Calculated properties

Calculations on the (100) facet of CoMnAs$_2$ [No. 31] (3.4 Å film) with DFT-PBE yield a surface energy of 0.61 J/m2.
With MACE-MPA-0 (machine-learned potential), we obtain for the (001) facet of NiCu [No. 12] (16.8 Å film) a surface energy of 1.79 J/m2.
Calculations on the (11-20) facet of InBNSb [No. 160] (9.0 Å film) with DFT-PBEsol yield a surface energy of 0.58 J/m2.
Calculations on the (110) facet of TiWMoNi [No. 216] (6.6 Å film) with EAM (force field) yield a surface energy of 1.92 J/m2.
Calculations on the (10-10) facet of dhcp K (8.2 Å film) with DFT (r2SCAN) (remark: doubtful: it includes the strain energy of another functional's geometry) yield a surface energy of 0.13 J/m2. Experiment gives K (bcc, Im-3m) a mean surface energy of 0.149 J/m².
With MACE-MPA-0 (machine-learned potential), we obtain for the (11-20) facet of GaInPSb [No. 160] (4.2 Å film) a surface energy of 0.41 J/m2.
With rev-vdW-DF2, we obtain for the (11-20) facet of CoPt [No. 166] (9.3 Å film) (remark: doubtful: it includes the strain energy of another functional's geometry) a surface energy of 2.38 J/m2.
With PET-OMat-S (machine-learned potential), we obtain for the (101) facet of C16 Al$_2$Cu (3.8 Å film) a surface energy of 1.09 J/m2.
Calculations on the (010) surface of AgAl3 [C2/m] (5.9 Å film) with PW91 (remark: doubtful: it includes the strain energy of another functional's geometry) yield a surface energy of 0.83 J/m2.
With PET-OMAD-S (machine-learned potential), we obtain for the (100) facet of ZrTiSi$_2$ [No. 31] (9.2 Å film) a surface energy of 2.03 J/m2.
Calculations on the (10-11) surface of ilmenite CdTiO3 [R-3] (13.0 Å film) with DFT-PBEsol yield a surface energy of 1.08 J/m2.
With DFT-PBE, we obtain for the (110) surface of Fe2PtPd [Pmmm] (4.3 Å film) (remark: doubtful: it includes the strain energy of another functional's geometry) a surface energy of 1.64 J/m2.
Calculations on the (010) facet of Al$_3$InN$_4$ [No. 8] (8.0 Å film) with vdW-DF-cx (remark: doubtful: it includes the strain energy of another functional's geometry) yield a surface energy of 2.24 J/m2.
With CHGNet 0.3.0+D3(BJ) (machine-learned potential), we obtain for the (100) facet of GaAl$_4$As$_5$ [No. 44] (8.0 Å film) a surface energy of 0.64 J/m2.
With DFT-PBEsol, we obtain for the (0001) surface of Y2O3 [R-3c] (12.7 Å film) (remark: doubtful: it includes the strain energy of another functional's geometry) a surface energy of 1.48 J/m2. In experiments on Y2O3 (cubic, Ia-3), the mean surface energy is 1.66 J/m² (surface enthalpy).
With DFT-PBE, we obtain for the (100) facet of OsRuAl$_4$ [No. 12] (12.5 Å film) a surface energy of 1.84 J/m2.
Calculations on the (100) facet of RuIr$_5$ [No. 12] (6.6 Å film) with PET-MAD-S 1.6 (machine-learned potential) yield a surface energy of 2.52 J/m2.
Calculations on the (001) surface of C11b NbSi2 [I4/mmm] (4.1 Å film) with DFT-PBEsol yield a surface energy of 2.13 J/m2.
With DFT (r2SCAN), we obtain for the (11-20) surface of Cd2PCl [R3m] (6.5 Å film) a surface energy of 0.29 J/m2.
With DFT-PBEsol, we obtain for the (100) facet of Ga$_3$As$_2$Sb [No. 44] (6.2 Å film) a surface energy of 0.66 J/m2.
With DFT-PBEsol, we obtain for the (10-10) surface of Ta2TiC3 [P-3m1] (5.4 Å film) a surface energy of 4.19 J/m2.
Calculations on the (110) surface of Fe2CoPd [P4/mmm] (5.8 Å film) with DFT (LDA) (remark: doubtful: it includes the strain energy of another functional's geometry) yield a surface energy of 2.69 J/m2.
Calculations on the (11-20) facet of Li$_2$TaSbO$_6$ [No. 148] (5.2 Å film) with PW91 (remark: doubtful: it includes the strain energy of another functional's geometry) yield a surface energy of 0.93 J/m2.
With DFT (r2SCAN), we obtain for the (100) surface of AgCuAl [I4mm] (4.7 Å film) a surface energy of 1.43 J/m2.